DFT results

Ag2ZnIn (I4/mmm) by DFT (r2SCAN) -> a-axis length 4.211 angstrom, c 8.021 angstrom